First-principles data

Calculations on Ce-doped monoclinic ZrO2 (P21/c) with 6.25% of cation sites substituted (clamped to the polar phase's (001) plane at -2% biaxial strain, in its own lowest orientation, one quasi-random Zr30Ce2O64 cell) with HSE06 on r²SCAN+rVV10 geometries (remark: not checked against measurements) yield a calculated band gap (counting any defect levels) of 4.33 eV.
With r2SCAN, we obtain for an O vacancy near the interface of amorphous Al2O3 on amorphous InGaZn4O7 (0.2 Å into the amorphous Al2O3 from interface 1, at a site bonded to 1 Al + 1 Ga + 2 Zn, Fermi level at the VBM of amorphous InGaZn4O7, against O2 molecules) (remark: one site in one model; a nearby site is lower; a lower state of another sort isn't counted; not checked against measurements) a formation energy (charge +1) of 3.57 eV.
With r²SCAN-D4//PBE0-D3(BJ), we obtain for the gas-phase reaction SiHMe3 + NH3 → SiMe3(NH2) + H2 (remark: not checked against measurements; the barrier from the reactants' complex may be much higher) an activation enthalpy at 298 K (one step, from separated reactants) of 160.7 kJ/mol.
With B2GP-PLYP-D3(BJ)//ωB97X-D3(BJ), we obtain for the gas-phase dissociative ionization e⁻ + GeCp(OH) → GeCp + OH⁺ + 2 e⁻ (remark: not checked against measurements) a thermochemical threshold energy at 0 K of 17.26 eV.
Calculations on hafnium at the dysprosium position in cubic Dy2O3 (on the 8a site with 6 O neighbours at a mean 2.28 Å) with r²SCAN with HSE06 band edges (remark: a lower state may be missing; spin-orbit coupling matters here, and is left out; a charge may not be stable; less sure for a partly filled d or f shell; the host's gap may be too narrow; this method missed its lab check) yield a transition level above valence band (+1/-1) of 5.37 eV and a transition level below conduction band (+1/-1) of 0.08 eV.
With r²SCAN+rVV10//rev-vdW-DF2, we obtain for the reaction Co(CH3CH(CH3)NCHCNCH(CH3)CH3)(iPr-dad)* → Co(iPr-dad)* + CH3CH(CH3)NCHCNCH(CH3)CH3* on Si-terminated CoSi2(111) (iPr-dad: 1,4-diisopropyl-1,4-diazabutadiene) (remark: this method puts whole depositions too far uphill; close to its periodic image, so may depend on the cell's size) a reaction energy (each species adsorbed separately) of -1.10 eV.
With r2SCAN, we obtain for Rh on Ru's site in amorphous Ru46W28N26 (mean over sites) (remark: not checked against measurements; a learned potential made the glass; only 2 sites gave a value) a substitution energy (against bulk Rh and bulk Ru) of -0.03 eV.
With PBEsol + Kubo-Greenwood, we obtain for randomly located silicon vacancy defects (V_Si) in VSi2 (P6_222) (5.8 per 100 lattice sites, or 9% of the Si sites, atoms at rest, averaged over directions) (remark: not checked against measurements; the host has few or slow carriers, so it may be off severalfold) a residual resistivity of 164 μΩ cm and a residual resistivity per defect concentration of 28 μΩ cm per % of sites.
With LAK + Landauer transport, we obtain for O at the asymmetric 35.4° grain boundary (1 -4 1)/(-11 -4 5) (Σ27) in bcc Mo (lowest arrangement found, 1.58 solute atoms per nm²) (remark: the same calculation in r2SCAN missed its lab check on pure metals' clean boundaries; the solute changed the boundary's structure) a specific resistance added to the clean boundary's of 0.108 fΩ m², a specific resistance of 1.10 fΩ m², a mean electron reflection probability (incident from the (1 -4 1) grain) of 56.9 %, a mean electron reflection probability (incident from the (-11 -4 5) grain) of 56.1 % and a Landauer conductance per area of 0.5116 ×10¹⁵ S/m².
Calculations on KCu2Se2 (I4/mmm) (r2SCAN structure) with HSE06 yield a mean Fermi velocity of 5.04 ×10⁵ m/s.
With HSE06-D3//r²SCAN+rVV10, we obtain for acetic acid adsorbed on bare β-Si3N4(0001) (coverage 0.67 per nm², intact) (remark: not checked against measurements; the surface is metastable, as it has a lower form; at best metastable, as a reacted form is lower in r2SCAN+rVV10) an adsorption energy (negative if bound) of -2.88 eV.
With r²SCAN-D4//ωB97X-D3(BJ), we obtain for gas-phase RhH2Cl fragmenting into RhH2 and atomic chlorine (remark: not checked against measurements; a species has a lower, rearranged form) a bond dissociation energy at 0 K of 3.28 eV.
Calculations on the gas-phase reaction SiMe3(OMe) + H2O → SiMe2(OH)(OMe) + CH4 with transition-state theory on PBE0-D3(BJ) (remark: not checked against measurements; the barrier from the reactants' complex may be much higher) yield a log10 of the rate per molecule in s⁻¹ under 100 Pa of the co-reactant (200 °C) of -17.3, a log10 of the rate per molecule in s⁻¹ under 100 Pa of the co-reactant (300 °C) of -13.9 and a log10 of the rate per molecule in s⁻¹ under 100 Pa of the co-reactant (400 °C) of -11.5.
With PBEsol on rescaled r²SCAN geometries, we obtain for a free-standing [100] nanowire (d = 1.2 nm) of TaP (I4_1md) (24 atoms per repeat, as Ta12P12) (remark: this method missed its lab check on elements' work functions) a work function of 4.39 eV.
With HSE06-D3//r²SCAN+rVV10, we obtain for SiH2Cl2 on clean GaAs(110) (coverage 0.74 per nm², reacted: split into SiH2Cl (on As) and Cl (on Ga), 1 Si-Cl bond opened) (remark: the same calculation in r2SCAN+rVV10 missed its lab check; other products may be lower) a reactive adsorption energy from the gas (negative if exothermic) of -1.41 eV.
Calculations on substitutional Mo on the Rh site at the Σ3 (111)[1-10] symmetric tilt grain boundary of CsCl-type RhAl (substituting on the most compressed Rh site, one solute atom per 0.61 nm²) with r2SCAN (remark: not checked against measurements) yield a segregation energy from a substitutional site in bulk RhAl (negative if bound) of 0.20 eV.
Calculations on the reaction [C5H7O2]* + Ru(tmm)(CO)3 → [C5H7O2]Ru(tmm)(CO)2* + CO (Ru(tmm)(CO)3 = tricarbonyl(trimethylenemethane)ruthenium) at a full inhibitor layer of acetylacetone (enol) (bound by Hacac + OH* → C5H7O2* + H2O; 2.8 per nm²), less one molecule per cell, on native oxide of Co metal (wurtzite CoO(0001) model, 5.7 bridging OH groups per nm²) (1.40 nm² cell, gas at 10 Pa) with transition-state theory on rev-vdW-DF2//r²SCAN+rVV10 (remark: not checked against measurements; a higher saddle may lie on the way; other bonds change too; this method nearly closes the oxide's gap; with estimated vibrations) yield a log10 of the net rate per site in s⁻¹, ignoring competing reactions (150 °C) of -26.7, a log10 of the net rate per site in s⁻¹, ignoring competing reactions (250 °C) of -21.8 and a log10 of the net rate per site in s⁻¹, ignoring competing reactions (350 °C) of -18.4.
Calculations on the BCl3 + bare TiN(111) (Ti-terminated) system (coverage 1.08 per nm², intact) with rev-vdW-DF2 (remark: at best metastable, as a reacted form is lower in r2SCAN+rVV10) yield a shortest bond from adsorbate Cl to surface Ti of 2.49 Å.
With r2SCAN, we obtain for TaN (Fm-3m) (in tension along [100], other stresses relaxed) (remark: in r2SCAN the structure is unstable, or nearly so, even before it's strained) a true tensile stress (at 1% tensile strain) of 6.70 GPa, a true tensile stress (at 2.5% tensile strain) of 14.9 GPa, a true tensile stress (at 5% tensile strain) of 23.2 GPa, a true tensile stress (at 7.5% tensile strain) of 26.0 GPa, a true tensile stress (at 10% tensile strain) of 27.6 GPa and a true tensile stress (at 11.6% tensile strain) of 28.1 GPa.
Calculations on pseudomorphic Pd/Nb(100) with r²SCAN+rVV10 (remark: this method missed its lab check on wetting) yield a binding energy per atom of the first monolayer against free atoms (positive if bound) of 5.60 eV and an energy per atom to bury the first monolayer under the substrate's top layer of 1.30 eV.
Calculations on an In atom (bonded to 5 O; 2.67 Å from the defect) at interstitial H (charge +1; as a hydroxyl; nearest metals Zn at 2.2 Å, In at 2.5 Å, In at 2.6 Å, Ga at 2.6 Å and In at 2.7 Å) in InGaZnO4 (amorphous) with HSE06 on r²SCAN geometries (remark: such values missed their lab check, which had only other elements; a learned potential made the glass) yield a quadrupole coupling C_Q of ¹¹⁵In of -264 MHz.
With ωB97X-D3(BJ), we obtain for gaseous SiMe3(NCO) (name: (isocyanato)trimethylsilane) a Si-C distance (center to ligand) of 1.863 Å, a Si-N distance of 1.735 Å, a C-Si-C angle of 111 degrees, a smallest C-Si-N angle of 107 degrees and a largest C-Si-N angle of 108 degrees.
Calculations on the gas-phase reaction AlI → Al + I with a collision-limit estimate on ωB97M-V//PBE0-D3(BJ) (remark: not checked against measurements) yield a log10 of an upper bound on the high-pressure rate constant in s⁻¹ (200 °C) of -24.2, a log10 of an upper bound on the high-pressure rate constant in s⁻¹ (300 °C) of -17.4 and a log10 of an upper bound on the high-pressure rate constant in s⁻¹ (400 °C) of -12.6.
Calculations on a Ga atom (bonded to 4 O; 2.04 Å from the defect) at an O vacancy (charge +2; the missing O was bonded to 1 In and 2 Ga; nearest metals Ga at 2.0 Å, Ga at 2.1 Å, In at 2.2 Å, Ga at 3.2 Å and In at 3.2 Å) in In-Ga-O in the amorphous phase (In:Ga at. ratio 3:1) with r2SCAN (remark: not checked against measurements; a learned potential made the glass; without the cell's charged background, about 0.2 eV higher per unit of positive charge; with the core hole its sign may differ) yield an initial-state Ga 1s binding-energy shift (relative to its element's mean in the defect-free film) of 0.28 eV and an initial-state Ga 1s binding-energy shift (relative to the same atom without the defect) of -0.04 eV.